| Formula | Space group | Theory | Vibrational Helmholtz free energy at 50 K [meV/atom] | Vibrational Helmholtz free energy at 100 K [meV/atom] | Vibrational Helmholtz free energy at 200 K [meV/atom] | Vibrational Helmholtz free energy at 298 K [meV/atom] | Vibrational Helmholtz free energy at 600 K [meV/atom] | Vibrational Helmholtz free energy at 1000 K [meV/atom] |
|---|---|---|---|---|---|---|---|---|
| CaMn(BO₃)₂ | #148 | r²SCAN+U | 101 | 101 | 95 | 85 | 22 | -111 |
| Cu₃CrS₄ | #215 | r2SCAN | 41 | 38 | 22 | -3 | -122 | -337 |
| V₂O₄F | #9 | r²SCAN+U | 73 | 72 | 62 | 45 | -41 | -210 |
| Ba2Ta15O32 | R-3 | r2SCAN | 65 | 63 | 53 | 35 | -55 | -230 |
| Cr₅B₃ | #140 | r2SCAN | 73 | 73 | 67 | 55 | -18 | -170 |
| ordered Hf₀.₂₅Ti₀.₇₅N | #221 | r2SCAN | 68 | 67 | 59 | 44 | -37 | -200 |
| K₃MoO(SH)S₃ | #31 | r²SCAN+rVV10 | 54 | 50 | 31 | 2 | -126 | -351 |
| Zn2AuGaTe4 | I-42m | r²SCAN+rVV10 | 21 | 14 | -14 | -54 | -219 | -498 |
| NiMnO2F2 | P2/c | r²SCAN+U | 69 | 68 | 61 | 47 | -32 | -192 |
| Y₆PtO₁₂ | #148 | r2SCAN | 60 | 58 | 49 | 32 | -59 | -235 |
| BaP₃ | #12 | r2SCAN | 40 | 37 | 20 | -7 | -130 | -352 |
| SrGa₂S₄ | #70 | r2SCAN | 39 | 35 | 19 | -8 | -130 | -352 |